Computed values

* clean W(110), surface W atom (bonded to 10 W, and to Si of the adsorbate; 0.1 Å above the adsorbate-free surface's top heavy atom) beside the adsorbed product of the step SiH2Cl2 → SiH2Cl* + Cl*, surface coverage 0.88 nm⁻²: r²SCAN ΔSCF on r²SCAN+rVV10 geometries (remark: its lab check passed, but had no case like this; the product may have lower forms) W 4f7/2 core-level binding energy (CLBE, Fermi-level reference, aligned to one measured peak) 31.11 eV, W 4f7/2 binding energy shift relative to the substrate peak -0.28 eV, initial-state contribution to the W 4f7/2 core-level shift relative to the substrate peak -0.13 eV, final-state (screening) contribution to the W 4f7/2 binding energy shift from the substrate line -0.15 eV